According to LAK ΔSCF on r2SCAN geometries, an O atom (of a hydroxyl; neighbours Zn at 2.00 Å (which has 3 O), Zn at 2.04 Å (5 O); H at 0.968 Å; 0.97 Å from the defect) at interstitial H (charge -1; as a hydroxyl; nearest metals Zn at 2.5 Å, Zn at 2.5 Å, Zn at 3.2 Å, Ga at 3.6 Å and In at 3.6 Å) in a-InGaZnO4 at a low density of 4.75 g/cm³ (remark: a learned potential made the glass; metals trap two of the electrons, and in HSE06 such forms are almost never as stable as charge +1; without the cell's charged background, about 0.2 eV higher per unit of positive charge) has an O 1s core-level shift (CLS) from the mean O binding energy in the pristine film of 0.38 eV.